DFT results

formula; case; functional; remark; ⁷¹Ga quadrupolar coupling constant C_Q [MHz]; quadrupolar asymmetry
underdense amorphous InGaZnO4 of density 5.24 g/cm³; "Ga atom (bonded to 4 O; 2.94 Å from the defect) at interstitial H (charge -1; as H on metal; nearest metals Ga at 1.6 Å, In at 2.0 Å, Ga at 2.9 Å, Ga at 3.1 Å and Ga at 3.1 Å)"; r²SCAN; "such values missed their lab check; a learned potential made the glass; usually not the lowest form at this charge"; -20.1; 0.33